We ran r²SCAN on Sn3Pd4MgCa2 in P-4m2 and found that its occupation n_4d per Pd atom is 9.5, its DOS-weighted average of E − EF over occupied Pd 4d states is -3.30 eV, its occupation n_5s per Sn atom is 1.5, its DOS-weighted average of E − EF over occupied Sn 5s states is -7.68 eV, its occupation n_5p per Sn atom is 3.2 and its DOS-weighted average of E − EF over occupied Sn 5p states is -2.81 eV.
We ran r2SCAN+rVV10 on In2Ba6NF in Fm-3m and found that its ε2^inter(0.5 eV) is 28, its ε2^inter(0.75 eV) is 11, its ε2^inter(1 eV) is 9.5, its ε2^inter(1.25 eV) is 9.5, its ε2^inter(1.5 eV) is 10 and its ε2^inter(2 eV) is 9.3.